[DFT-r2SCAN] tetragonal MoO₂, under a pressure of 5 GPa, starting symmetry P4̄21m: net magnetic moment = 0.7 μB per atom
[DFT-PBEsol] cubic KLaNbRuO₆ (F4̄3m), [111] axis strained uniaxially by +1.5% (remark: doubtful): density of states within about 0.2 eV of the Fermi level = 0.360 states/eV per atom, spin polarisation near the Fermi level = -45.38 %, largest spin moment on one atom = 0.627 μB
[SevenNet-0 (machine-learned potential)] orthorhombic strontium calcium tantalum oxide (SrCaTa₂O₆) (Amm2): shear modulus (Hill average) = 52.08 GPa, Young's modulus (Hill average) = 137.7 GPa, Poisson's ratio (Hill average) = 0.322, longitudinal speed of sound in a polycrystal = 5.071 km/s, transverse speed of sound in a polycrystal = 2.601 km/s, elastic Debye temperature = 372.4 K
[rigid-ion Morse (force field)] monoclinic barium calcium tin oxide (BaCaSn₂O₆) (Pm) (remark: doubtful): lowest optical phonon at the zone centre (negative if imaginary) = 17.64 cm⁻¹
[DFT-PBE] monoclinic YBAlN₃ (P2₁): formation energy = -1.2 eV per atom
[DFT-PBE] monoclinic WGeSi₂O₈ (C2/m), +1% axial strain along [010] at fixed cross-section: energy relative to the unstrained cell = 1.305 meV/atom, uniaxial stress, positive in tension = 4.390 GPa
[DFT-r2SCAN] tetragonal lead cadmium telluride (PbCdTe₂) (I4/mcm): mean electron effective mass = 0.21 electron masses
[DFT-PBEsol] Ti2WNiSi4 (Pm): theoretical band gap = 0.0 eV
[DFT-PBEsol] rhombohedral Sn₂S₃Te (R3̄m), [112̄0] axis strained uniaxially by -1% (remark: doubtful: the gap is so narrow that the bands may be crossed or inverted): theoretical band gap = 0.0 eV
[DFT-PBE] TiBiRu2O6 (R3): density of states within about 0.2 eV of the Fermi level = 0.703 states/eV per atom
[DFT-PBEsol] RuCu2 (Fm-3m) (remark: doubtful: it includes the strain energy of another functional's geometry): formation energy = 1.0 eV per atom
[GFN1-xTB (tight binding)] trigonal Ga₂AlP₂As (P3m1): elastic constant C44 = 31.58 GPa, Poisson's ratio (Hill average) = 0.269, Vickers hardness (empirical estimate) = 5.377 GPa, longitudinal speed of sound in a polycrystal = 5.493 km/s, transverse speed of sound in a polycrystal = 3.087 km/s, elastic Debye temperature = 362.4 K